When SiH2(NMe2)2 adsorbed on bare Ru(0001) (non-dissociative adsorption, θ = 0.99 nm⁻²) is calculated with r2SCAN+rVV10 (remark: this method missed its lab check; at best metastable, as a reacted form is lower in r2SCAN+rVV10), the adsorption energy (negative if bound) is -1.18 eV. When Hf(OEt)4 adsorbed on α-cristobalite SiO2(101) with 2.4 OSiMe3 and 2.4 OH per nm² (coverage 0.61 per nm², intact) is calculated with HSE06-D3//r2SCAN+rVV10 (remark: not checked against measurements; one of several forms of this termination; counts from the monomer, though the vapour can be largely dimers), the adsorption energy (negative if bound) is -1.06 eV. We ran ωB97M-V//r2SCAN+rVV10 on the H₂O adsorption complex on OH-covered amorphous InGaZnO₄, with 6.9 OH groups/nm² (non-dissociative adsorption, θ = 0.86 nm⁻²) (remark: not checked against measurements; one small patch, and a learned potential made the glass; the surface is metastable, as it has a lower form) and found that its adsorption energy (negative if bound) is -0.98 eV. When MoF₄ on B/Mo(110) at an B precoverage of 23.2 atoms/nm² (lateral cell area: 1.12 nm²) is calculated with RPBE//rev-vdW-DF2 (remark: the same calculation in rev-vdW-DF2 missed its lab check on clean surfaces; an adsorbed state may be short-lived; a ligand has nearly left the adsorbed molecule), the adsorption energy E_ads (negative = bound) is -2.08 eV and the shift in adsorption energy vs. the clean surface (positive if weaker) is 0.69 eV. We ran HSE06-D3//r2SCAN+rVV10 on O3 adsorbed on chlorinated rutile TiO2(110), with 2.6 terminal Cl and 2.6 bridging Cl per nm² (coverage 0.87 per nm², intact) (remark: not checked against measurements; depends on the slab's thickness) and found that its adsorption energy (negative if bound) is -0.54 eV. We ran r2SCAN+rVV10 on BMe3 adsorbed on Si(100)-(2×1), with one H on each dimer atom (non-dissociative adsorption, θ = 0.85 nm⁻²) (remark: not checked against measurements) and found that its adsorption energy (negative if bound) is -0.28 eV. We ran ωB97M-V//r2SCAN+rVV10 on adsorbed O₃ on a bare α-MoO₃ (010) surface (non-dissociative adsorption, θ = 0.77 nm⁻²) and found that its adsorption energy (negative if bound) is -0.21 eV. When SiI3OC(CH3)(CHC(CH3)(O)) adsorbed on Si-terminated PtSi(011) (axes b < a < c) is calculated with r2SCAN+rVV10//rev-vdW-DF2 (remark: the same calculation in rev-vdW-DF2 missed its lab check; a lower, chelated state may have been missed), the adsorption energy E_ads (negative = bound) is -3.20 eV and the formation energy referenced to gas-phase CH₄, H₂O, SiH₄, HI and H₂ is 0.30 eV. We ran rev-vdW-DF2//r2SCAN+rVV10 on HF adsorbed on bare monoclinic WO3(001) (coverage 0.92 per nm², intact) (remark: not checked against measurements) and found that its adsorption energy (negative if bound) is -0.69 eV. When NH₃/Ir(111) with 1.2 EtCp nm⁻² preadsorbed (lateral cell area: 1.61 nm²) is calculated with rev-vdW-DF2 (remark: this method missed its lab check on clean surfaces), the adsorption energy E_ads (negative = bound) is -1.04 eV. When HCl on the (111) face of fluorinated bixbyite Y₂O₃ with 3.1 bridging F/nm² (non-dissociative adsorption, θ = 0.52 nm⁻²) is calculated with RPA+rSE@PBEsol//r2SCAN+rVV10 (remark: not checked against measurements; at best metastable, as a reacted form is lower in r2SCAN+rVV10), the adsorption energy (negative if bound) is -0.39 eV. When SiCl₄ on the Ge(100)-(2×1):Cl surface, one Cl on every dimer atom (non-dissociative adsorption, θ = 0.78 nm⁻²) is calculated with r2SCAN+rVV10 (remark: not checked against measurements), the adsorption energy (negative if bound) is -0.27 eV. When CH3CH2CH2CH3 adsorbed on Ni/Si-terminated NiSi(010) (axes b < a < c) is calculated with r2SCAN+rVV10//rev-vdW-DF2 (remark: the same calculation in rev-vdW-DF2 missed its lab check), the adsorption energy E_ads (negative = bound) is -0.44 eV and the formation energy w.r.t. CH₄(g) + H₂(g) is 1.77 eV. When SiF2 adsorbed on bare Co(0001) (coverage 1.19 per nm², intact) is calculated with r2SCAN+rVV10 (remark: this method missed its lab check; a lower site may have been missed), the adsorption energy (negative if bound) is -2.70 eV. We ran rev-vdW-DF2//r2SCAN+rVV10 on Br on freestanding ML-MoS₂ (areal density of adsorbates: 0.72 nm⁻²) (remark: not checked against measurements) and found that its adsorption energy (negative if bound) is -0.81 eV and its adsorption energy using one-half the total energy of free Br₂ as the zero is 0.43 eV. When WF₆ on GaN(0001) with 75% of top Ga sites capped by OH and 25% by H₂O (non-dissociative adsorption, θ = 0.95 nm⁻²) is calculated with HSE06-D3//r2SCAN+rVV10 (remark: not checked against measurements; the slab has an unscreened polarization field; the surface is metastable, as it has a lower form; a bond of the surface opens), the adsorption energy (negative if bound) is -1.71 eV.